crystal & space group & method & result \\
\hline
Pd$_{3}$AuH & No. 221 & r2SCAN & computed band gap 0.00 eV \\
ReTc$_{5}$Sn$_{2}$As$_{12}$ & No. 36 & r²SCAN+rVV10 & net magnetic moment 0.00 μB per atom \\
Ba2HfS4 & I4/mmm & r2SCAN & mean electron effective mass 0.29 electron masses \\
FeOCl-type TiNBr & - & r²SCAN+D4 & net magnetic moment 0.00 μB per atom \\